When a Br substitutional on O in baddeleyite-type hafnia (charge +2, spin 1/2, on the O site with 3 Hf at a mean 2.08 Å, about C1 symmetry, nucleus: Hf with 7 O at 2.06 to 2.31 Å and 1 Br at 2.86 Å, 2.17 Å from the atom with the most spin) is calculated with hybrid DFT (HSE06) (remark: this charge is never the stable one; the isotropic part lacks core polarization), the principal ¹⁷⁷Hf hyperfine value (smallest in size) is -11.1 MHz, the principal ¹⁷⁷Hf hyperfine value (middle in size) is -11.8 MHz and the principal ¹⁷⁷Hf hyperfine value (largest in size) is -12.9 MHz. We ran DFT (r2SCAN) on an H atom (no metal; nearest O at 2.42 and 2.93 Å; H at 0.748 Å) at an O vacancy with two H 2.4 and 2.7 Å away (charge +1; as H2; the missing O was bonded to 1 In, 1 Ga and 1 Zn; the metals nearest to the vacant site are Ga at 2.0 Å, Zn at 2.0 Å, In at 2.9 Å, Ga at 3.1 Å and Ga at 3.2 Å) in amorphous In-Ga-Zn-O (In:Ga:Zn = 1:2:1) (remark: a learned potential made the glass; this form is never the stable one in HSE06) and found that its net s spin on the atom (in its PAW sphere) is 0.001 electrons. We ran r2SCAN with HSE06 band edges + a polaron self-interaction correction on a Sr substitutional on Al in ordered Ga0.25Al0.75P (#215) (alloy with ordered site occupancies, growth conditions best suited to forming the defect, μ_Sr − μ_Sr(elemental) = -2.39 eV, μ_Al − μ_Al(elemental) = -1.25 eV) (remark: not converged with the cell's size; not checked against measurements) and found that its formation energy with Fermi level at valence band top (charge 0) is 3.46 eV. We ran LAK with a full core hole on r2SCAN geometries on an O atom (neighbours Ga at 1.99 Å (which has 5 O), In at 2.06 Å (4 O), In at 2.07 Å (5 O); 3.16 Å from the defect) at an O vacancy (charge 0; the missing O was bonded to 2 In, 1 Ga and 1 Zn; nearest metals Zn at 1.8 Å, In at 1.9 Å, In at 2.7 Å, Ga at 3.3 Å and Ga at 3.5 Å) in amorphous InGaZnO4 generated with a cooling rate of 270 K/ps (1 eV line broadening, absolute energy scale set by the measured peak of ZnO) (remark: such values missed their lab check; a learned potential made the glass; includes a lasting rearrangement of the glass) and found that its onset of the O K-edge absorption (where the cross-section reaches 0.25 Mb) is 531.23 eV, its centroid of the O K-edge absorption (over 528 to 548 eV) is 538.45 eV, its peak energy of the O K-edge absorption (1st of 3 peaks) is 532.6 eV, its peak energy of the O K-edge absorption (2nd of 3 peaks) is 535.2 eV and its peak energy of the O K-edge absorption (3rd of 3 peaks) is 539.9 eV. We ran TASK on a Ga dangling bond (backed by three N) with added SH near the interface of Al2O3 on Al0.25Ga0.75N(0001) (0.8 Å into the Al0.25Ga0.75N from interface 1, the Ga face, (0001), of Al0.25Ga0.75N against Al2O3) (remark: one site in one model; the glass itself may hold the carrier; a lower structure may be missing; the passivant also bonds to other atoms; the passivant doesn't stay bonded at the defect; the defect moves or rebonds away from this site; a nearby site is lower; a lower state of another sort isn't counted; its depth differs with its charge; the same calculation in HSE06 missed its lab check) and found that its transition level above valence band of Al0.25Ga0.75N (+1/0) is 0.77 eV. When dissociation of CO from adsorbed Rh(acac)(CO)2, leaving Rh(acac)(CO)* and CO*, on Rh(111) with 15.9 Zn per nm² precovered (1.57 nm² cell, acac: acetylacetonate) is calculated with harmonic transition-state theory on RPBE//rev-vdW-DF2 (remark: may be too fast, as any rise to the separated fragments isn't counted; the reactant is unbound in this method, so this means little), the log10 of the forward rate constant in s⁻¹ (200 °C) is 3.4, the log10 of the forward rate constant in s⁻¹ (300 °C) is 5.0 and the log10 of the forward rate constant in s⁻¹ (400 °C) is 6.2. When Na on Al's site in wurtzite AlN (P63mc) (charge 0, spin 1, about Cs symmetry, nucleus: Al with 4 N at 1.87 to 1.91 Å, 1.91 Å from the atom with the most spin, mean of 2 alike) is calculated with DD-PBE0 on HSE06 geometries (remark: the isotropic part lacks core polarization), the isotropic ²⁷Al hyperfine coupling a is -12.0 MHz and the axial ²⁷Al hyperfine coupling b (A∥ = a + 2b) is 0.53 MHz. When a parallel bilayer of GaSe-type AlSe in AbbA BccB stacking (sites lettered from the bottom, anions in capitals) is calculated with optB86b-vdW (remark: not checked against measurements; sensitive to the choice of valence shells), the interlayer spacing between the facing atomic planes is 3.278 Å. We ran DFT (r2SCAN) on an In atom (bonded to 6 O; 3.63 Å from the defect) at an O vacancy holding one H (charge +1; as H on metal; the missing O was bonded to 2 In and 1 Zn; nearest metals Zn at 1.8 Å, In at 2.1 Å, In at 2.6 Å, In at 3.7 Å and Zn at 3.8 Å) in amorphous oxide of In and Zn in the atomic ratio 2:1 (remark: not checked against measurements; a learned potential made the glass; includes a lasting rearrangement of the glass; without the cell's charged background, about 0.2 eV higher per unit of positive charge; with the core hole its sign may differ) and found that its initial-state In 1s binding-energy shift (relative to its element's mean in the defect-free film) is 0.60 eV and its initial-state In 1s binding-energy shift (relative to the same atom without the defect) is 0.31 eV. When the etch step SF4(g) → F (on 1 Zn) + SF3 (on 1 S and 1 Zn) (SF4 breaking its S-F bond) on clean ZnS(110) in the B3 (zinc-blende) structure (in-plane supercell area: 1.22 nm2) is calculated with r2SCAN+rVV10, the F-S distance at the transition state (a bond that the reaction breaks) is 2.33 Å and the lower bound on the transition state's imaginary frequency is 144 cm-1. We ran DFT (r2SCAN) on Ge on La's site next to interstitial O in hexagonal La2O3 (P-3m1) (in its lowest form at each charge) (remark: not checked against measurements) and found that its relaxation volume (charge +2, Fermi level at the valence band top) is 8.4 Å³ and its relaxation volume (charge +2, Fermi level at the conduction band bottom) is 9.0 Å³. We ran HSE06 ΔSCF on an added O atom (bonded to 1 O at 1.45 Å and 3 Hf at 2.19 to 2.42 Å; 3.4 Å into the amorphous HfO2 from the interface) at interstitial O (charge 0; 3.4 Å into the amorphous HfO2 from the interface) in a stack of amorphous HfO2 on amorphous SiO2 (remark: atoms' shifts narrowly missed their lab check; one small model of the interface) and found that its core-level O 1s binding-energy shift (relative to the mean line inside the amorphous HfO2 without the defect) is 2.38 eV. When the Ge–Y complex (Ge_Al–Y_Al) in α-aluminum oxide (charge 0, spin 1/2, about C3 symmetry, nucleus: Ge with 6 O at 1.98 to 2.12 Å, part of the defect and with the most spin) is calculated with hybrid DFT (HSE06) (remark: this charge is never the stable one), the quadrupole coupling eQVzz/h of ⁷³Ge is -9.67 MHz, the field-gradient asymmetry η is 0.00, the net spin on the atom (in its Voronoi cell) is 0.392 electrons, the net s spin on the atom (in its PAW sphere) is 0.433 electrons, the net p spin on the atom (in its PAW sphere) is -0.003 electrons and the net d spin on the atom (in its PAW sphere) is -0.001 electrons. When an O atom (bonded to 2 Ga and 1 Zn; 3.52 Å from the defect) at interstitial H (charge -1; as a hydroxyl; nearest metals Zn at 2.3 Å, Ga at 2.5 Å, Ga at 3.1 Å, Zn at 3.4 Å and Ga at 3.4 Å) in amorphous oxide of Ga and Zn in the atomic ratio 2:1 is calculated with DFT (r2SCAN) (remark: not checked against measurements; a learned potential made the glass; metals trap two of the electrons; without the cell's charged background, about 0.2 eV higher per unit of positive charge; with the core hole its sign may differ), the initial-state O 1s binding-energy shift (relative to its element's mean in the defect-free film) is 0.10 eV and the initial-state O 1s binding-energy shift (relative to the same atom without the defect) is -0.05 eV. When an O atom (bonded to 2 In and 2 Zn; 3.23 Å from the defect) at an O vacancy with one H 2.9 Å away (charge -1; as H on metal; the missing O was bonded to 2 Ga and 1 Zn; the metals nearest to the vacant site are In at 2.1 Å, In at 2.1 Å, Zn at 2.2 Å, Zn at 3.3 Å and Ga at 3.4 Å) in amorphous In-Ga-Zn-O (In:Ga:Zn = 2:1:2) is calculated with DFT (r2SCAN) (remark: such values missed their lab check; a learned potential made the glass; it may ionize in a larger cell; metals trap two of the electrons, and in HSE06 such forms are almost never as stable as charge +1; includes a lasting rearrangement of the glass), the quadrupole coupling C_Q of ¹⁷O is 2.26 MHz and the field-gradient asymmetry η is 0.83. When beryllium replacing silicon at the Shockley partial of 90° character in silicon (#227) (Burgers vector 1/6⟨112⟩, line along ⟨110⟩, glide plane (111), core structure: glide set, with the single-period reconstruction, one defect per 15.4 Å of line) is calculated with HSE06 on r2SCAN geometries (remark: the same calculation in r2SCAN missed its lab check; the clean core has a lower form, which was corrected for), the binding energy to the dislocation (positive if they attract, Fermi level 0.1 eV above the valence band) is 1.43 eV and the binding energy to the dislocation (positive if they attract, Fermi level 0.98 eV above the valence band) is 0.28 eV. When a Sr substitutional on Zr in m-zirconium dioxide (charge -1, spin 1/2, about C1 symmetry, nucleus: Zr with 7 O at 2.05 to 2.26 Å, 6.83 Å from the atom with the most spin) is calculated with PBEsol on HSE06 geometries (remark: this charge is never the stable one; the isotropic part lacks core polarization), the axial ⁹¹Zr hyperfine coupling b (A∥ = a + 2b) is -0.46 MHz. We ran r2SCAN+rVV10 on the band of the up-and-down vibration of H bonded to three Ru (one mode per cell) at the reacting site after the step RuCp2 → C10H9Ru* + H* (RuCp2 dissociates at a C-H bond of a ring) on Ru(0001) surface with a (2×2) overlayer of O in hcp hollows at 0.25 ML coverage (slab model with a cell area of 1.0 nm²) (remark: such values missed their lab check in r2SCAN+rVV10; the product may have lower forms) and found that its harmonic wavenumber is 1203 cm-1 and its harmonic wavenumber with D in place of H is 852 cm-1. We ran LDA on PBEsol geometries on random substitution of aluminum by cobalt in aluminum (#225) (12.0 per 100 host sites, ferromagnetic initial configuration) and found that its mean size of an atom's magnetic moment is 0.00 μB and its largest size of an atom's magnetic moment is 0.00 μB. When AlF* on Ir(100) (periodic surface cell of 1.19 square nanometres) is calculated with RPBE//rev-vdW-DF2 (remark: not checked against measurements), the mean adsorption energy per adsorbate (negative if bound) (0.8 per nm²) is -3.65 eV, the mean adsorption energy per adsorbate (negative if bound) (3.4 per nm²) is -3.75 eV, the mean adsorption energy per adsorbate (negative if bound) (6.7 per nm²) is -3.76 eV, the mean adsorption energy per adsorbate (negative if bound) (8.4 per nm²) is -3.68 eV, the mean adsorption energy per adsorbate (negative if bound) (10.1 per nm²) is -3.56 eV and the mean adsorption energy per adsorbate (negative if bound) (11.8 per nm²) is -3.38 eV. We ran rev-vdW-DF2 on the band of the O-H stretch of OH bonded to Si (2 modes per cell) at the reacting site before the step O-SiMe3* + [AlMe2(OiPr)]2 → O-Al2Me3(OiPr)2* + SiMe4 (earlier: SiMe3(NMe2) binds at O-H and loses NMe2 as HNMe2) on α-cristobalite SiO2(101) with 4.9 single silanols per nm² (1.6 nm² cell) (remark: such values missed their lab check in r2SCAN+rVV10) and found that its harmonic wavenumber (intensity-weighted mean) is 3643 cm-1. We ran r2SCAN+rVV10 on the reaction GaCH3(g) + H* → GaH(CH3)* (insertion in a surface bond) at a surface Ge atom on H-passivated Ge(111) (1.25 nm² simulation cell) and found that its Ga-Ge distance at the transition state (a bond that the reaction forms) is 3.45 Å, its Ga-H distance at the transition state (a bond that the reaction forms) is 1.68 Å, its Ge-H distance at the transition state (a bond that the reaction breaks) is 1.97 Å and its lower bound on the transition state's imaginary frequency is 191 cm-1. We ran HSE06 ΔSCF on an O atom (bonded to 1 C at 1.42 Å and 1 Si at 1.62 Å with an angle of 138°; 3.0 Å from the defect's centre; 0.6 Å into the amorphous SiO2 from the interface at the C face (000-1) of 4H-SiC) at interstitial H (charge +1; 0.2 Å into the amorphous SiO2 from the interface at the C face (000-1) of 4H-SiC) in a stack of 4H-SiC with a nitrided SiO2 dielectric on its polar faces (remark: atoms' shifts narrowly missed their lab check; one small model of the interface) and found that its core-level O 1s binding-energy shift (relative to the mean line inside the amorphous SiO2 without the defect) is 0.19 eV. When the gas-phase protolysis NbI5 + CH3CH(CH3)OH → Nb(CH3CH(CH3)O)I4 + HI is calculated with PBE0-D3(BJ)//ωB97X-D3(BJ) (remark: the same calculation in ωB97M-V missed its lab check on transition metals' reaction enthalpies), the reaction enthalpy at 298 K is -46.5 kJ/mol.